We ran r2SCAN, from the Fermi surface on TiNi3-type ThPd3 [P63/mmc] and found that its mean intraband plasma frequency is 3.09 eV. We ran r2SCAN+rVV10 on BiCuK2 [No. 38] and found that its net spin moment is 0.00 μB/atom.